Relaxed structures from a DFT study of Zn on Al's site at the As core of the 90° Shockley partial in AlAs (F-43m)

They can include metastable forms and reference structures, such as a clean host or a free molecule. Learned potentials proposed many of the starting structures, and made any amorphous part.

The defect in the dipole's cell (Al287As288Zn, charge -2, net moment 1 μB), relaxed in r2SCAN:
576
Lattice="19.6482 -19.728 0.0167 22.0094 19.728 -0.0284 0 0 16.0645" pbc="T T T"
Al 22.73 -16.022 0.011
As 22.633 -13.56 0.008
Al 18.003 -12.735 0.008
As 10.986 -10.269 0.017
As 17.977 -10.27 0.008
As 24.899 -10.249 0.004
Al 20.3 -9.45 0.008
As 20.337 -6.99 0.01
As 27.232 -6.998 0.009
Al 22.657 -6.16 0.009
Al 29.541 -6.193 0.025
Al 8.61 -6.125 0.015
Al 15.715 -6.15 0.001
As 8.516 -3.668 0.016
As 15.847 -3.693 -0.001
As 22.778 -3.701 0.011
As 29.604 -3.744 0.027
Al 3.813 -2.863 0.006
Al 18.209 -2.872 0.006
Al 25.1 -2.86 0.005
As 18.573 -0.43 -0.001
Al 1.102 0.417 0.009
Al 7.93 0.404 0.038
As 28.228 2.837 0.003
As 35.473 2.836 0.008
As 21.198 2.871 0.003
Al 23.535 3.703 0.004
Al 16.69 3.753 0.003
As 30.647 6.101 0.024
As 16.756 6.195 0.009
As 23.64 6.167 0.003
Al 19.054 6.999 0.003
Al 25.973 6.981 0.009
Al 32.979 6.962 -0.002
As 12.154 9.425 -0.009
As 26.001 9.45 0
As 19.069 9.451 0.004
Al 14.456 10.224 0.028
Al 21.369 10.281 -0.005
Al 28.329 10.275 0.007
As 21.324 12.741 -0.013
As 28.299 12.744 -0.01
Al 16.716 13.486 -0.008
Al 23.631 13.566 -0.015
As 3.44 -0.415 0.069
Al 30.639 3.599 0.106
As 14.427 12.667 0.069
Al 31.917 -2.975 0.2
Al 13.973 0.614 0.255
As 32.434 -0.582 0.704
Al 11.649 0.607 1.362
As 34.752 -0.618 1.715
As 12.256 -3.577 1.86
As 10.967 2.933 1.923
As 16.977 -16.843 2.006
Al 19.286 -16.015 2.014
As 19.173 -13.557 2.014
As 26.065 -13.523 1.993
Al 14.474 -12.758 2.015
Al 21.484 -12.736 2.015
As 14.476 -10.274 2.012
As 21.451 -10.278 2.014
As 28.338 -10.274 2.001
Al 30.653 -9.515 2.012
Al 9.827 -9.403 2.03
Al 16.811 -9.447 2.018
Al 23.758 -9.446 2.015
As 30.641 -7.086 2.018
As 16.853 -6.978 2.024
As 23.786 -6.993 2.015
As 9.84 -6.907 2.021
Al 19.192 -6.161 2.02
Al 26.097 -6.179 2.012
Al 12.19 -6.062 1.953
As 5.032 -3.67 2.022
As 19.321 -3.7 2.028
As 26.187 -3.728 2.009
Al 35.133 -3.036 1.999
Al 21.662 -2.863 2.018
Al 28.49 -2.901 2.015
Al 14.7 -2.818 1.99
As 28.812 -0.479 1.955
As 21.973 -0.412 2.02
Al 17.542 0.404 2.04
Al 24.315 0.426 1.985
Al 39.335 0.431 1.97
As 4.226 2.871 1.998
As 17.769 2.865 2.012
As 24.688 2.876 2.012
Al 34.157 3.59 2.008
Al 20.074 3.699 2.016
Al 27.068 3.672 2.015
Al 6.489 3.757 1.964
Al 13.234 3.795 1.974
As 27.141 6.15 2.017
As 34.154 6.094 1.995
As 13.295 6.23 2.007
As 20.181 6.16 2.012
Al 8.715 7.016 1.96
Al 15.605 6.985 2.015
Al 22.493 6.994 2.011
Al 29.492 6.95 2.041
As 15.613 9.427 2.028
As 29.515 9.444 2.016
As 22.524 9.459 2.006
Al 17.909 10.251 2.013
Al 24.842 10.287 2.006
As 17.869 12.702 2.009
As 24.811 12.753 1.997
Al 20.156 13.546 1.997
Al 27.132 13.593 2
As 20.043 16.003 1.98
Al 22.327 16.848 1.979
As 22.003 19.303 1.985
Al 32.927 -6.282 2.115
Al 7.357 -2.791 2.058
As 15.266 -0.423 2.068
Al 4.645 0.425 2.053
As 31.784 2.776 2.126
As 32.873 -3.852 2.248
As 7.025 -0.342 2.179
Zn 31.042 0.421 2.454
As 11.791 -0.389 3.677
Al 35.722 0.407 3.832
Al 11.2 -2.76 3.929
As 38.118 -0.422 3.907
Al 27.71 0.391 3.904
As 20.443 -16.851 4.02
Al 22.743 -16.023 4.026
As 15.676 -13.567 4.017
As 22.63 -13.567 4.023
Al 18.001 -12.742 4.021
Al 24.928 -12.74 4.017
As 10.99 -10.275 4.032
As 17.979 -10.278 4.021
As 24.885 -10.29 4.02
Al 20.301 -9.455 4.022
Al 27.189 -9.489 4.013
Al 13.313 -9.403 4.013
As 27.185 -7.054 4.021
As 20.343 -6.995 4.023
As 13.335 -6.911 3.994
Al 29.5 -6.325 4.025
Al 22.66 -6.16 4.021
Al 15.695 -6.124 4.03
Al 8.684 -6.008 4.032
As 29.477 -3.914 4.007
As 36.283 -3.774 4.025
As 15.797 -3.658 4.042
As 22.784 -3.704 4.022
As 8.713 -3.49 4.038
Al 3.795 -2.873 4.022
Al 18.181 -2.855 4.034
Al 25.106 -2.874 4.014
As 3.449 -0.42 4.017
As 25.386 -0.421 4.006
Al 1.13 0.423 3.998
Al 14.088 0.39 4.042
As 28.221 2.829 4.039
As 14.323 2.863 3.968
As 21.207 2.874 4.025
As 35.447 2.857 3.985
As 7.563 3.015 3.998
Al 16.624 3.682 4.011
Al 23.541 3.709 4.018
Al 37.782 3.694 3.977
Al 9.865 3.786 3.953
As 16.724 6.14 4.02
As 9.857 6.231 3.963
As 23.65 6.176 4.019
Al 12.156 7.017 4.011
Al 19.028 6.967 4.018
Al 25.984 6.999 4.018
Al 32.984 6.957 4.008
As 19.056 9.424 4.016
As 12.149 9.452 4.019
As 26.024 9.475 4.013
Al 14.464 10.209 4.041
Al 21.357 10.265 4.014
Al 28.356 10.318 4.015
As 21.318 12.726 4.004
As 28.36 12.808 4.004
Al 16.719 13.501 4.021
Al 23.622 13.556 4.002
As 23.502 16.015 3.988
Al 18.876 16.853 3.973
As 18.557 -0.413 4.097
Al 20.894 0.421 4.056
Al 30.643 3.605 4.103
As 30.646 6.104 4.075
As 14.447 12.641 4.073
Al 31.682 -3.01 4.26
Al 8.046 0.615 4.272
As 31.156 -0.614 4.779
Al 10.366 0.605 5.385
As 28.876 -0.617 5.811
As 34.82 -0.482 5.886
Al 39.297 0.418 5.923
As 10.978 2.938 5.94
As 16.956 -16.853 6.015
Al 19.274 -16.027 6.026
As 19.165 -13.565 6.031
As 26.063 -13.523 6.04
Al 14.507 -12.728 6.025
Al 21.478 -12.744 6.032
As 14.49 -10.254 6.017
As 21.444 -10.284 6.032
As 28.338 -10.275 6.023
Al 23.752 -9.455 6.026
Al 30.649 -9.498 6.047
Al 9.828 -9.404 6.038
Al 16.824 -9.441 6.028
As 16.868 -6.979 6.024
As 23.776 -7.003 6.032
As 9.839 -6.909 6.037
Al 19.204 -6.161 6.031
Al 26.088 -6.207 6.032
Al 12.187 -6.062 6.023
As 26.157 -3.759 6.034
As 5.009 -3.701 6.022
As 19.34 -3.704 6.03
As 12.246 -3.574 6.025
Al 28.47 -3.03 6.013
Al 21.681 -2.865 6.034
Al 35.121 -2.944 6.012
Al 7.321 -2.808 6.029
As 22.03 -0.418 6.046
Al 24.355 0.434 6.03
As 4.217 2.876 6.025
As 17.743 2.863 6.027
As 24.684 2.886 6.032
Al 13.266 3.727 5.985
Al 20.061 3.691 6.027
Al 27.048 3.692 6.019
Al 34.268 3.682 6.032
Al 6.489 3.757 6.032
As 13.29 6.179 6.005
As 20.173 6.155 6.028
As 27.135 6.164 6.032
As 34.195 6.155 6.016
Al 8.716 7.01 5.984
Al 15.595 6.966 6.029
Al 22.488 6.987 6.025
As 15.611 9.41 6.043
As 22.519 9.45 6.022
As 29.509 9.466 6.032
Al 17.909 10.235 6.023
Al 24.838 10.275 6.02
As 17.878 12.685 6.017
As 24.801 12.738 6.01
Al 20.158 13.552 6.008
Al 27.121 13.57 6.007
As 20.041 16.015 5.984
Al 22.327 16.857 5.992
As 22.006 19.316 5.969
As 30.64 -7.064 6.055
Al 32.946 -6.304 6.095
Al 14.66 -2.795 6.069
As 6.751 -0.409 6.104
Al 4.479 0.415 6.063
Al 17.366 0.417 6.088
As 31.944 2.823 6.146
Al 29.478 6.983 6.053
As 32.911 -3.873 6.16
As 14.981 -0.349 6.194
Al 32.583 0.423 6.427
As 10.221 -0.405 7.683
Al 10.835 -2.785 7.938
Al 35.953 0.385 7.865
As 20.432 -16.853 8.037
Al 22.731 -16.022 8.044
As 15.678 -13.56 8.038
As 22.633 -13.56 8.041
Al 18.003 -12.735 8.041
Al 24.922 -12.696 8.034
As 17.978 -10.27 8.041
As 24.899 -10.247 8.037
Al 13.323 -9.429 8.03
Al 20.302 -9.448 8.041
Al 27.211 -9.447 8.031
As 13.366 -6.954 8.009
As 20.343 -6.986 8.044
As 27.233 -6.996 8.042
Al 22.666 -6.156 8.044
Al 8.61 -6.125 8.048
Al 15.717 -6.149 8.035
As 36.283 -3.8 8
As 8.516 -3.668 8.05
As 15.85 -3.692 8.033
As 22.799 -3.694 8.045
Al 3.814 -2.863 8.039
Al 18.213 -2.87 8.042
Al 25.129 -2.861 8.044
As 18.579 -0.427 8.037
As 25.56 -0.416 7.98
As 38.266 -0.436 7.963
Al 1.101 0.417 8.04
Al 20.903 0.42 8.034
Al 27.956 0.401 7.954
As 35.473 2.826 8.027
As 7.627 2.88 8.012
As 21.2 2.874 8.038
As 28.247 2.853 8.012
As 14.402 3.014 8.021
Al 23.535 3.707 8.039
Al 37.792 3.702 8.009
Al 9.882 3.769 7.955
Al 16.687 3.756 8.037
As 9.853 6.212 7.987
As 16.754 6.197 8.041
As 23.639 6.17 8.038
Al 12.159 6.986 8.015
Al 19.052 7.001 8.037
Al 25.973 6.981 8.042
Al 32.988 6.966 8.027
As 12.152 9.424 8.028
As 26.001 9.449 8.034
As 19.067 9.453 8.037
Al 21.368 10.282 8.029
Al 28.328 10.277 8.042
As 21.324 12.742 8.02
As 28.299 12.745 8.025
Al 16.72 13.481 8.018
Al 23.63 13.567 8.018
As 23.513 16.027 8.003
Al 18.884 16.828 7.995
As 10.989 -10.267 8.05
Al 29.545 -6.205 8.06
As 29.607 -3.744 8.059
As 3.439 -0.415 8.101
Al 7.931 0.404 8.071
Al 30.643 3.628 8.105
As 30.651 6.117 8.059
Al 14.461 10.205 8.052
As 14.437 12.642 8.085
Al 31.933 -3.027 8.223
Al 13.97 0.616 8.289
As 32.501 -0.621 8.692
Al 11.647 0.608 9.397
As 34.78 -0.625 9.763
As 12.256 -3.577 9.892
As 16.975 -16.845 10.038
Al 19.286 -16.015 10.046
As 19.174 -13.556 10.047
As 26.065 -13.522 10.026
Al 14.475 -12.764 10.048
Al 21.485 -12.733 10.047
As 14.476 -10.279 10.045
As 21.455 -10.274 10.047
As 28.336 -10.272 10.035
Al 30.65 -9.511 10.049
Al 23.763 -9.44 10.049
As 23.798 -6.984 10.049
Al 12.19 -6.062 9.985
Al 35.154 -3.054 10.027
Al 14.7 -2.818 10.022
As 28.875 -0.451 10.024
As 22.03 -0.409 10.037
Al 24.395 0.419 10.004
Al 39.32 0.429 9.991
As 4.226 2.872 10.031
As 10.966 2.934 9.957
As 17.768 2.868 10.045
As 24.702 2.874 10.037
Al 34.189 3.58 10.038
Al 20.074 3.702 10.049
Al 6.489 3.758 9.996
Al 13.233 3.795 10.007
As 27.146 6.141 10.045
As 34.151 6.083 10.028
As 13.295 6.23 10.041
As 20.18 6.163 10.045
Al 8.714 7.017 9.994
Al 15.605 6.985 10.05
Al 22.492 6.996 10.046
As 29.515 9.444 10.05
As 22.523 9.46 10.039
Al 17.907 10.252 10.045
Al 24.841 10.286 10.04
As 17.867 12.705 10.04
As 24.81 12.753 10.03
Al 20.154 13.547 10.028
Al 27.131 13.594 10.034
As 20.038 16.006 10.01
Al 22.323 16.849 10.009
As 21.992 19.304 10.01
Al 9.828 -9.404 10.064
Al 16.812 -9.448 10.05
As 30.637 -7.08 10.061
As 16.857 -6.978 10.056
As 9.84 -6.908 10.054
Al 32.942 -6.331 10.131
Al 19.197 -6.159 10.053
Al 26.11 -6.166 10.05
As 5.03 -3.669 10.056
As 19.334 -3.697 10.059
As 26.219 -3.708 10.051
Al 21.679 -2.859 10.051
Al 28.538 -2.907 10.076
Al 7.356 -2.79 10.091
As 15.265 -0.422 10.1
Al 4.644 0.425 10.085
Al 17.54 0.407 10.072
Al 27.079 3.663 10.054
Al 29.492 6.952 10.079
As 15.613 9.426 10.063
As 32.914 -3.914 10.238
As 7.024 -0.341 10.212
As 31.769 2.794 10.153
Al 31.163 0.396 10.444
As 11.79 -0.389 11.711
As 38.124 -0.423 11.94
Al 35.731 0.402 11.905
Al 24.93 -12.734 12.05
Al 27.194 -9.474 12.048
Al 13.313 -9.405 12.045
As 13.336 -6.913 12.026
Al 11.199 -2.76 11.962
As 3.444 -0.42 12.046
As 25.44 -0.417 12.037
Al 1.123 0.423 12.025
As 14.323 2.863 12.001
As 35.445 2.85 12.027
As 7.563 3.015 12.031
Al 16.623 3.684 12.044
Al 23.55 3.702 12.049
Al 37.782 3.691 12.012
Al 9.864 3.787 11.986
As 9.857 6.232 11.996
As 23.653 6.171 12.047
Al 12.155 7.019 12.044
Al 32.988 6.951 12.047
As 19.054 9.427 12.049
As 26.024 9.47 12.043
Al 21.356 10.267 12.047
Al 28.355 10.317 12.049
As 21.314 12.728 12.037
As 28.36 12.807 12.036
Al 23.62 13.557 12.034
As 23.497 16.016 12.02
Al 18.876 16.851 12.008
As 20.443 -16.85 12.052
Al 22.743 -16.021 12.058
As 15.675 -13.57 12.051
As 22.632 -13.564 12.055
Al 18 -12.742 12.054
As 10.991 -10.279 12.064
As 17.981 -10.278 12.053
As 24.891 -10.282 12.053
Al 20.303 -9.453 12.055
As 20.348 -6.993 12.055
As 27.196 -7.036 12.059
Al 29.506 -6.279 12.069
Al 22.667 -6.155 12.056
Al 15.696 -6.124 12.061
Al 8.683 -6.008 12.064
As 29.521 -3.861 12.08
As 36.282 -3.774 12.068
As 15.799 -3.657 12.072
As 22.8 -3.699 12.054
As 8.712 -3.491 12.07
Al 3.791 -2.872 12.053
Al 18.184 -2.854 12.061
Al 25.126 -2.866 12.063
As 18.569 -0.412 12.118
Al 14.087 0.391 12.074
Al 20.913 0.418 12.067
Al 27.789 0.371 12.073
As 28.223 2.829 12.082
As 21.213 2.873 12.052
As 16.723 6.144 12.056
As 30.651 6.097 12.106
Al 19.027 6.97 12.051
Al 25.986 6.992 12.051
As 12.149 9.454 12.053
Al 14.465 10.208 12.079
As 14.447 12.639 12.115
Al 16.717 13.501 12.056
Al 31.777 -3.023 12.23
Al 30.631 3.6 12.178
Al 8.045 0.616 12.305
As 31.469 -0.642 12.605
Al 10.365 0.605 13.417
As 14.489 -10.257 14.05
As 28.927 -0.527 14.008
As 34.882 -0.476 13.974
Al 39.3 0.418 13.962
As 10.979 2.938 13.972
Al 13.267 3.727 14.017
As 13.29 6.179 14.037
Al 8.717 7.014 14.016
As 24.801 12.737 14.04
Al 20.155 13.553 14.042
Al 27.12 13.57 14.039
As 20.037 16.016 14.022
Al 22.324 16.857 14.026
As 22.008 19.316 14.001
As 16.955 -16.853 14.051
Al 19.273 -16.027 14.058
As 19.166 -13.565 14.063
As 26.064 -13.521 14.072
Al 14.503 -12.732 14.061
Al 21.479 -12.742 14.064
As 21.447 -10.282 14.064
As 28.34 -10.271 14.055
Al 30.649 -9.488 14.077
Al 9.828 -9.406 14.071
Al 16.822 -9.443 14.06
Al 23.754 -9.448 14.059
As 30.641 -7.055 14.087
As 16.866 -6.98 14.055
As 23.783 -6.996 14.066
As 9.839 -6.911 14.068
Al 32.943 -6.284 14.135
Al 19.202 -6.162 14.061
Al 26.094 -6.184 14.069
Al 12.187 -6.062 14.054
As 5.007 -3.701 14.053
As 19.336 -3.705 14.057
As 26.186 -3.74 14.076
As 12.246 -3.574 14.056
Al 21.677 -2.867 14.06
Al 28.487 -2.911 14.074
Al 35.126 -2.938 14.063
Al 7.32 -2.808 14.06
Al 14.66 -2.795 14.098
As 6.749 -0.409 14.135
As 22.023 -0.42 14.064
Al 4.476 0.415 14.093
Al 17.372 0.415 14.11
Al 24.349 0.427 14.052
As 4.217 2.877 14.056
As 17.745 2.862 14.057
As 24.687 2.88 14.063
Al 20.064 3.688 14.055
Al 27.054 3.688 14.076
Al 34.253 3.669 14.077
Al 6.488 3.758 14.064
As 34.192 6.146 14.053
As 20.175 6.153 14.058
As 27.135 6.162 14.064
Al 15.594 6.971 14.065
Al 22.49 6.983 14.055
Al 29.479 6.975 14.091
As 15.609 9.417 14.085
As 22.52 9.448 14.052
As 29.51 9.461 14.062
Al 17.907 10.238 14.058
Al 24.838 10.273 14.05
As 17.874 12.687 14.054
As 32.911 -3.857 14.206
As 14.985 -0.349 14.222
As 31.935 2.793 14.19
Al 32.618 0.391 14.454
As 10.22 -0.405 15.715
Al 35.988 0.401 15.935
As 13.364 -6.955 16.04
Al 10.835 -2.785 15.969
As 38.291 -0.433 16.012
Al 27.824 0.379 15.994
As 7.628 2.88 16.044
Al 37.787 3.706 16.044
Al 9.883 3.769 15.986
As 9.854 6.212 16.018
Al 12.161 6.987 16.046
As 23.513 16.026 16.035
Al 18.881 16.83 16.038
As 20.432 -16.853 16.069
As 15.68 -13.556 16.071
Al 24.922 -12.696 16.066
Al 13.32 -9.431 16.062
Al 27.21 -9.446 16.062
As 36.28 -3.8 16.05
As 25.445 -0.415 16.052
Al 20.894 0.418 16.056
As 14.404 3.013 16.052
